Computed values

Task: estimate the PBEsol result for Ba4SnGe3O12 [P1].
Answer: volume 17 A^3/atom

Task: estimate the PET-OMat-S (machine-learned potential) result for HgRb<sub>2</sub>GeSe<sub>4</sub> [I-4, No. 82].
Answer: volume 34 A^3/atom

Q: What does r²SCAN+rVV10 give for Sc<sub>2</sub>BiO (scandium bismuth oxide) [P4/nmm, No. 129]?
A: The volume is 19 A^3/atom.

Q: What does r2SCAN give for V3PtN [C2/m]?
A: The volume is 12 A^3/atom.